Within PBEsol ΔSCF on r2SCAN+rVV10 geometries, a C atom (in C2H7HfO2S; bonded to 3 H and O; one of 2 alike) of the adsorbed product of the step O-Hf(OMe)3* + H2S → O-Hf(OMe)2(SH)* + MeOH (earlier: Hf(OMe)4 monomer binds at O-H and loses OMe as MeOH) on hydroxylated α-cristobalite SiO2(101) (single silanols, 4.9 OH/nm²) (surface coverage 0.61 nm⁻²) (remark: its lab check passed, but had no case like this; the product may have lower forms) is found to have an EB(C 1s) (adsorbate-free surface E_vac = 0, calibrated to one experimental line) of 291.76 eV.